Simulation summary

We ran r2SCAN on Ga on Si's site next to interstitial Cu in diamond cubic Si (Fd-3m) (charge 0) (remark: such values missed their lab check; one k-point can split like atoms by about 0.3 eV; the frozen core may make Si's shifts 10 to 20% too large) and found that its Si 2p binding-energy shift from the defect-free crystal in the initial-state approximation (average of 3 atoms 2.3 Å from the defect center) is -0.15 eV, its Si 2p binding-energy shift from the defect-free crystal in the initial-state approximation (average of 3 atoms 3.1 Å from the defect center) is 0.17 eV, its initial-state Si 2p BE shift vs. pristine bulk (one atom, 3.5 Å from defect center) is -0.21 eV, its Si 2p binding-energy shift from the defect-free crystal in the initial-state approximation (average of 2 atoms 3.6 Å from the defect center) is 0.20 eV, its initial-state Si 2p BE shift vs. pristine bulk (one atom, 3.7 Å from defect center) is 0.19 eV and its initial-state Si 2p BE shift vs. pristine bulk (one atom, 4.0 Å from defect center) is -0.05 eV.